Computed values

a free-standing (100) film of 6 cation layers cut from polar orthorhombic (Pca21) ZrO2, polar axis c, with 2 NH3 taken up on each face per 26 Å² cell by r²SCAN+rVV10 (remark: not checked against measurements) -> change from the bulk in the spacing between cation layers 1 and 2 (counted from the surface, mean of both faces) 2.8 %, change from the bulk in the spacing between cation layers 2 and 3 (counted from the surface, mean of both faces) 1.0 %, change from the bulk in the spacing between cation layers 3 and 4 (counted from the surface, mean of both faces) 0.6 %
Cu substituting for Al at the Σ3 (111)[1-10] symmetric tilt grain boundary in CsCl-type RhAl, one solute atom per 0.61 nm² by PBEsol (remark: not checked against measurements; the fracture surfaces are metastable) -> Rice-Wang change in the work of separation per solute atom (negative if embrittling) (solute at its most stable site on either fracture surface) 0.60 eV
Si vacancy near the HfO2/Si(001) interface, 8.5 Å inside the Si from Si/HfO2 interface 1 (top (001) face of Si), site with 4 bonds to Si by TASK (remark: one site in one model; shallow levels aren't counted; the defect moves or rebonds away from this site) -> stable charge with the Fermi level at the VBM of Si 0.00 e, stable charge with the Fermi level at the CBM of Si -2 e
the gas-phase dissociative ionization e⁻ + Zr(NEtMe)2 → Zr(NEtMe)⁺ (rearranged) + NEtMe + 2 e⁻ by ωB97M-V//ωB97X-D3(BJ) (remark: not checked against measurements; a ground state's spin is unsure; spin-contaminated) -> thermochemical threshold energy at 0 K 9.43 eV
tetragonal intermetallic TiAl3 (space group I4/mmm), vacancy-mediated Li diffusion, Al-substitutional, in a pair with V_Al, rich limits at Δμi = 0 or zero vacancy formation energy, whichever is reached first, without other compounds by PBEsol on r²SCAN geometries (remark: the same calculation in r2SCAN missed its lab check; an upper bound; diffusion in real samples may be far faster) -> activation energy of diffusion with equilibrium vacancies (Ti-rich) 2.82 eV, activation energy of diffusion with equilibrium vacancies (Al-rich) 3.35 eV
Fe–Lu pair (neutral atoms, isolated), lowest-energy state found, zero impact parameter, as a function of c.m. collision energy by scalar-relativistic PBE0 (remark: not checked against measurements) -> distance of closest approach (at 1 eV) 1.770 Å, distance of closest approach (at 3 eV) 1.644 Å, distance of closest approach (at 10 eV) 1.448 Å, distance of closest approach (at 30 eV) 1.255 Å, distance of closest approach (at 100 eV) 1.031 Å, distance of closest approach (at 300 eV) 0.831 Å
amorphous InGaZnO4 (cooled at 3 K/ps), Ga atom (with a share of the trapped electrons; neighbours O at 1.87, 1.87 and 1.92 Å; nearest metal In at 2.61 Å; 1.47 Å from the defect) at an O vacancy (charge 0; the missing O was bonded to 1 In, 1 Ga and 1 Zn; nearest metals Ga at 1.5 Å, Zn at 1.8 Å, In at 1.8 Å, In at 3.4 Å and Zn at 3.4 Å) by LAK ΔSCF on r²SCAN geometries (remark: not checked against measurements; a learned potential made the glass) -> core-level Ga 2p binding-energy shift (relative to its element's mean in the defect-free film) -0.23 eV
AlHF2 surface species on an Al3Ta(110) slab with aluminum termination by r²SCAN+rVV10//rev-vdW-DF2 (remark: the same calculation in rev-vdW-DF2 missed its lab check) -> adsorption energy (negative if bound) -2.39 eV, formation energy (against Al(s), HF(g) and H2(g)) -4.56 eV
the aqueous cleavage of the Si-H bond of Si(OSiH3)3-H (a cluster model of silicon's native oxide) by water (helped by HF), 3 further explicit waters, etchant at 1 mol/L, an alternative to the lowest path found, associative path by LC-ωPBE-D3(BJ)/SMD//B3LYP-D4 (remark: this method missed its lab check) -> Gibbs energy barrier at 25 °C (largest rise from the reactants or any minimum reached first) 132.9 kJ/mol
amorphous Ga-Zn mixed oxide with a molar Ga-to-Zn ratio of 2:1, O atom (bonded to 2 Ga and 1 Zn; 3.11 Å from the defect) at an O vacancy holding one H (charge -1; as H on metal; the missing O was bonded to 3 Ga; nearest metals Ga at 1.9 Å, Ga at 1.9 Å, Ga at 2.3 Å, Zn at 3.2 Å and Ga at 3.3 Å) by HSE06 on r²SCAN geometries (remark: such values missed their lab check; a learned potential made the glass; metals trap two of the electrons, and in HSE06 such forms are almost never as stable as charge +1) -> quadrupole coupling C_Q of ¹⁷O 4.96 MHz
splitting of a free TeO2Br molecule into neutral TeO2 and Br fragments by CCSD(T)//ωB97X-D3(BJ) (remark: not checked against measurements) -> bond dissociation energy at 0 K 0.57 eV
gaseous GaCl3(C2H4), name: trichloro(ethylene)gallium by ωB97M-V without VV10//ωB97X-D3(BJ) (remark: not checked against measurements) -> mean static electronic polarizability 14.1 Å³
cyclo[C(CH2CH3)CH2CH2CHCH]* on Si-terminated NiSi2(111) by optB88-vdW//rev-vdW-DF2 (remark: the same calculation in rev-vdW-DF2 missed its lab check) -> formation energy (against CH4(g) and H2(g)) 5.01 eV
fluorine-passivated wurtzite ZnO(10-10) with 11.9 fluorine atoms per nm², ligand transfer F* + Al(C2H5)3 → C2H5* + AlF(C2H5)2, which hands C2H5 to a top Zn atom (originally bonded to 4 F and 1 O), lateral cell area of 1.34 nm² by r²SCAN+rVV10 (remark: not checked against measurements; its electronic state is in doubt; the surface is metastable, as it has a lower form) -> reaction energy (from the separated reactants to the adsorbed products, before desorption) -2.38 eV, desorption energy of the gaseous product 1.82 eV
CH3 adsorbed on Si-terminated ZrSi2(021) (axes c < a < b) by detailed balance with unit sticking on optB88-vdW//rev-vdW-DF2 (remark: the same calculation in rev-vdW-DF2 missed its lab check on binding energies) -> log10 of the desorption rate constant in s⁻¹ (200 °C) -11.7, log10 of the desorption rate constant in s⁻¹ (300 °C) -6.8, log10 of the desorption rate constant in s⁻¹ (400 °C) -3.4
uncovered (0001) face of cobalt, reacted Mo(CO)6 (split into C5MoO5 (on Co) and CO (on Co)), coverage = 1.19/nm2 by r²SCAN on r²SCAN+rVV10 geometries (remark: other products may be lower) -> work function with the adsorbate 5.40 eV
amorphous Al2O3 with 7.2 OH/nm², reaction CH3S* + H* → MeSH at a full inhibitor layer of methanethiol (bound by MeSH + OH* → CH3S* + H2O; 4.5 per nm²), lateral cell area: 1.11 nm² by optB88-vdW//r²SCAN+rVV10 (remark: r2SCAN+rVV10 missed its lab check on layers' densities and losses; an unconfirmed saddle; one patch of a glass that a learned potential made; the slab has a lower form) -> activation barrier 0.91 eV
single Mn atom on S-deficient freestanding monolayer GaS, one S atom removed from the top surface, transition-state structure for through-plane migration across the sheet by r²SCAN+rVV10 -> height above the sheet's mid-plane -1.57 Å, Bader charge of Mn 0.87 e, Hirshfeld moment of Mn 3.66 μB, net spin moment 3 μB, shortest Mn-S distance 2.24 Å, shortest Mn-Ga distance 2.41 Å
Hf0.5Zr0.5O2 (polar orthorhombic, No. 29) doped with Nb on 12.5% of cation sites and N on 6.25% of anion sites, 0 GPa, Hf14Zr14Nb4O60N4 quasirandom supercell, single configuration by HSE06 on r²SCAN+rVV10 geometries (remark: not checked against measurements) -> theoretical band gap (counting any defect levels) 3.91 eV
bare Mo(110), reaction MoCl5 → MoCl4* + Cl* at a full inhibitor layer of imidazole (bound by imidazole → C3H3N2* + ½ H2; 5.9 per nm²), less one molecule per cell,, 1.54 nm² cell, gas at 10 Pa by transition-state theory on r²SCAN+rVV10 (remark: not checked against measurements; each molecule is taken to wait as the bound ion; the adsorbed precursor is ionized, so this holds only at about one per cell; with estimated vibrations) -> log10 of the forward rate per site in s⁻¹, ignoring the reverse reaction (400 °C) 4.1
H-terminated Si(111) (one H per surface Si atom), etch step (*Si)SiF3 + HCl(g) → *SiH + SiClF3(g) (HCl breaking the last Si-Si back bond), periodic slab with a lateral area of 1.15 nm² by r²SCAN+rVV10 (remark: its k-points omit Γ, so the gap may be too wide) -> theoretical gap of the thin slab with its surface states (before the step) 1.43 eV, theoretical gap of the thin slab with its surface states (at the transition state) 1.43 eV, theoretical gap of the thin slab with its surface states (after the step, with any gaseous product gone) 1.43 eV
orthorhombic TaRhP (tantalum rhodium phosphide) (space group Pnma), r2SCAN-relaxed structure, b < a < c by HSE06 -> ballistic conductance per area (across the (001) plane) 0.449 ×10¹⁵ S/m², ballistic conductance per area (across the (100) plane) 0.454 ×10¹⁵ S/m², ballistic conductance per area (across the (010) plane) 0.466 ×10¹⁵ S/m², ballistic conductance per area (across the (110) plane) 0.453 ×10¹⁵ S/m², ballistic conductance per area (across the (101) plane) 0.447 ×10¹⁵ S/m², ballistic conductance per area (across the (011) plane) 0.468 ×10¹⁵ S/m²
TiN (space group Fm-3m), Ru on Ti's site at the coherent twin boundary through the cations on (111) by r²SCAN (remark: not checked against measurements) -> segregation energy (on the site nearest the fault plane, negative if bound) -0.203 eV, change in the fault energy per 1% of sites (estimated for a dilute random solution) -5.4 mJ/m²
amorphous 4:1:1 indium-gallium-zinc oxide, Ga atom (bonded to 5 O; 3.62 Å from the defect) at interstitial H (charge -1; as a hydroxyl; nearest metals In at 2.6 Å, In at 2.6 Å, Zn at 2.7 Å, In at 2.8 Å and In at 2.8 Å) by LAK on r²SCAN geometries (remark: such values missed their lab check; a learned potential made the glass; metals trap two of the electrons, and in HSE06 such forms are almost never as stable as charge +1) -> quadrupole coupling C_Q of ⁷¹Ga -13.8 MHz
clean (0001) facet of Ru, reaction HfCp(NMe2)3 → Hf(C5H5)(NMe2)2* + NMe2* (HfCp(NMe2)3 = (cyclopentadienyl)tris(dimethylamido)hafnium) at a full inhibitor layer of iodoethane (bound by EtI → C2H4* + I* + ½ H2; 2.5 per nm²), lateral cell area: 1.57 nm² by rev-vdW-DF2//r²SCAN+rVV10 (remark: not checked against measurements; from a constrained structure, not a true saddle; the inhibitors move aside, over an unknown barrier) -> transition-state energy (relative to the separated reactants) 1.99 eV, activation barrier (from the adsorbed state) 2.73 eV, shift of the transition-state energy by the inhibitor (inhibited less uninhibited surface, each at its best site) 3.76 eV
layered hexagonal AlN alloyed with Zn and Ti (12.5% and 12.5% of the cation sublattice, respectively), flat layers imposed, 0 GPa, Al36Zn6Ti6N48 quasirandom supercell, single configuration by r²SCAN+rVV10 (remark: not checked against measurements) -> energy relative to the wurtzite phase 154.9 meV per formula unit
Y2CdGe2 (space group P4/mbm), r2SCAN structure by r²SCAN + spin-orbit coupling + Boltzmann transport with a constant mean free path (remark: the same calculation in r2SCAN missed its lab check) -> apparent carrier density from the size of the mean Hall coefficient at 295 K 1.17 ×10²² cm⁻³, Hall mobility at 295 K per nm of mean free path 1.73 cm²/(V s)
Al(EtCp)Cl2 adsorbed on Al/Co-terminated CoAl(110) by optB88-vdW//rev-vdW-DF2 (remark: the same calculation in rev-vdW-DF2 missed its lab check) -> adsorption energy (negative if bound) -3.06 eV, formation energy (against Al(s), CH4(g), HCl(g) and H2(g)) 1.42 eV
(2×1)-reconstructed Ge(100) surface with each dimer atom capped by a single H, band of the symmetric N-C stretch of CH3 bonded to N (mixed with the rock of CH3 bonded to N; 3 modes per cell) at the reacting site after the step Ge-H* + Hf(NMe2)4 → Ge-Hf(NMe2)3* + HNMe2, lateral cell size 1.3 nm² by r²SCAN+rVV10 (remark: the product may have lower forms) -> harmonic wavenumber (intensity-weighted mean) 958 cm-1, harmonic wavenumber with D in place of H 830 cm-1
Au adatom on Au(111) by PBEsol (remark: the same calculation in r2SCAN+rVV10 missed its lab check on metal adatoms) -> adsorption energy from the free atom (negative if bound) -2.894 eV
amorphous Ta2O5 with 4.7 OH/nm², reaction O-H* + MoOF4 → O-MoOF3* + HF, lateral cell area: 1.27 nm² by r²SCAN+rVV10 (remark: this method missed its lab check on barriers; a lower path may exist; a proton moves first, over the path's highest saddle; one patch of a glass that a learned potential made; the slab has a lower form) -> transition-state energy (relative to the separated reactants, after a proton's move) -1.36 eV, transition-state energy of a proton's move on adsorption (relative to the separated reactants) -1.26 eV
the gas-phase ion-pair formation e⁻ + Ni(iPr-amd) → Ni⁻ + iPr-amd⁺ (rearranged) + e⁻, iPr-amd: N,N'-diisopropylacetamidinato by r²SCAN-D4//ωB97X-D3(BJ) (remark: not checked against measurements) -> thermochemical threshold energy at 0 K 7.92 eV